First-principles data

| Compound | Symmetry | Method | Plasma frequency ω$_p$ [eV] | r.m.s. Fermi speed [×10⁵ m/s] | Product of resistivity and mean free path [×10⁻¹⁶ Ω m²] | Lowest Drude plasma frequency [eV] | Maximum plasma frequency [eV] | Resistivity × MFP along the best axis [×10⁻¹⁶ Ω m²] |
|---|---|---|---|---|---|---|---|---|
| BaSr3Cu4 | P3m1 | r2SCAN+rVV10 | 3.16 | 4.85 | 26.4 | 3.14 | 3.18 | 26.1 |
| Au$_2$Pd$_2$Mg | C2/m | DFT (r2SCAN) | 5.37 | 7.62 | 13.4 | 4.64 | 6.09 | 10.8 |
| IrRuYP$_2$ | I$\bar{4}$m2 | DFT (r2SCAN) | 4.52 | 6.15 | 15.4 | 3.89 | 5.58 | 11.1 |
| AlZnCu$_2$La | I$\bar{4}$m2 | DFT (r2SCAN) | 4.96 | 4.52 | 10.0 | 4.11 | 5.34 | 8.63 |
| Mn$_4$V$_5$Ti | P4/mmm | DFT (r2SCAN) | 3.72 | 3.35 | 13.2 | 2.61 | 4.16 | 10.7 |
| Ir3Pd | I4/mmm | DFT (r2SCAN) | 6.82 | 4.63 | 5.46 | 4.99 | 7.57 | 4.59 |
| Ag$_3$Ca$_5$ | P6$_3$/mcm | DFT (r2SCAN) | 3.17 | 4.50 | 23.9 | 3.10 | 3.32 | 21.2 |
| Au$_2$LaCa$_2$ | Pmmn | DFT (r2SCAN) | 2.86 | 3.46 | 22.6 | 2.07 | 3.20 | 18.2 |
| Sn$_2$Ga$_6$In | C2/m | DFT (r2SCAN) | 5.39 | 8.47 | 15.4 | 4.66 | 6.45 | 11.4 |
| La2In3SnTe6 | C2/m | r2SCAN+rVV10 | 1.91 | 3.47 | 52.7 | 1.31 | 2.18 | 43.1 |
| MnSrGe$_3$ | P6$_3$/mmc | DFT (r2SCAN) | 2.92 | 4.64 | 29.2 | 2.77 | 3.19 | 24.8 |
| Pd$_3$NiHf$_3$As$_4$ | Pm | DFT (r2SCAN) | 0.84 | 2.27 | 178 | 0.59 | 0.98 | 118 |
| AlCu$_3$Sc$_4$ | P4/mmm | DFT (r2SCAN) | 4.02 | 4.36 | 13.9 | 3.59 | 4.22 | 13.0 |
| LuV6Sn6 | P6/mmm | DFT (r2SCAN) | 1.92 | 3.13 | 44.7 | 1.80 | 1.98 | 43.5 |
| Ir3Zn2 | R-3m | DFT (r2SCAN) | 5.19 | 6.03 | 12.8 | 2.44 | 6.11 | 9.54 |
| Pd$_5$MnSc$_2$ | Pbam | DFT (r2SCAN) | 2.74 | 3.33 | 28.5 | 2.50 | 2.93 | 24.5 |